When HfO<sub>2</sub>:Ce (Pca2₁, Ce on 9.38% of cation sites) (cell and ions relaxed to zero stress, single Hf<sub>29</sub>Ce<sub>3</sub>O<sub>64</sub> SQS cell, single-domain state, 1 along the long axis, 3 along P measured from the fluorite phase) is calculated with r2SCAN meta-GGA (remark: not checked against measurements), the elastic stiffness C<sub>44</sub> is 91 GPa, the elastic stiffness C<sub>55</sub> is 83 GPa and the elastic stiffness C<sub>66</sub> is 123 GPa.
When an O vacancy holding two H in amorphous In-Ga-Zn oxide (In:Ga:Zn = 2:3:1) (Fermi level at the conduction band minimum, against ½O2 and ½H2) is calculated with DD-PBE0 (remark: a learned potential made the glass; not checked against measurements), the standard deviation of the formation energy over sites, charge state +2 is 0.54 eV and the standard deviation of the formation energy over sites, charge state 0 is 0.42 eV.
When an In atom (with a share of the trapped electrons; neighbours O at 2.25, 2.25, 2.30 and 2.39 Å; nearest metal In at 3.01 Å; 3.86 Å from the defect) at interstitial H (charge -1; as a hydroxyl; nearest metals Ga at 2.5 Å, Zn at 2.7 Å, In at 2.7 Å, Zn at 3.1 Å and In at 3.2 Å) in a-InGaZnO (In:Ga:Zn = 4:1:1) is calculated with LAK on r2SCAN geometries (remark: such values missed their lab check, which had only other elements; a learned potential made the glass; it may ionize in a larger cell; metals trap two of the electrons, and in HSE06 such forms are almost never as stable as charge +1), the ¹¹⁵In NMR quadrupolar coupling parameter C_Q is 184 MHz and the EFG asymmetry parameter η is 0.85.
When the reaction CH2CHCH2* → CH2CHCH* + H* on Si-terminated IrSi(011) (axes b < a < c) is calculated with optB88-vdW//rev-vdW-DF2 (remark: the same calculation in rev-vdW-DF2 missed its lab check), the activation barrier relative to the adsorbed reactant is 1.19 eV.
We ran r2SCAN meta-GGA on an In atom (bonded to 6 O; 3.81 Å from the defect) at an O vacancy (charge 0; the missing O was bonded to 2 In and 2 Ga; nearest metals Ga at 1.5 Å, Ga at 1.9 Å, In at 2.4 Å, In at 2.5 Å and Zn at 3.5 Å) in amorphous In-Ga-Zn oxide (In:Ga:Zn = 4:2:3) (remark: such values missed their lab check, which had only other elements; a learned potential made the glass; it may ionize in a larger cell) and found that its ¹¹⁵In NMR quadrupolar coupling parameter C_Q is -245 MHz and its EFG asymmetry parameter η is 0.25.
When a Ga atom (with a share of the trapped electrons; neighbours O at 1.83, 1.84 and 1.91 Å; nearest metal Ga at 2.45 Å; 1.44 Å from the defect) at an O vacancy (charge 0; the missing O was bonded to 1 In and 2 Ga; nearest metals Ga at 1.4 Å, Ga at 1.5 Å, In at 2.3 Å, In at 3.3 Å and In at 3.7 Å) in amorphous phase of InGaZnO<sub>4</sub> (270 K/ps quench) is calculated with r2SCAN ΔSCF (remark: not checked against measurements; a learned potential made the glass; includes a lasting rearrangement of the glass), the Ga 2p core-level shift (CLS) from the mean Ga binding energy in the pristine film is -0.33 eV.
We ran r2SCAN+rVV10 on the etch step (*O)SiF3 + H2(g) → *OH + SiHF3(g) (H2 breaking the last Si-O back bond; once the site has reacted with 1 HF) on α-quartz SiO<sub>2</sub>(0001) surface with 9.7 geminal OH groups per nm² (1.44 nm² slab model) and found that its outward surface dipole change per cell from before to after the step, with any gas-phase product removed is 0.04 e Å.
We ran DFT (PBEsol) on a Co<sub>Mg</sub> center in B1 magnesium monoxide (charge state +1) and found that its direction-independent on-site spring constant k of cobalt is 23.9 eV/Å².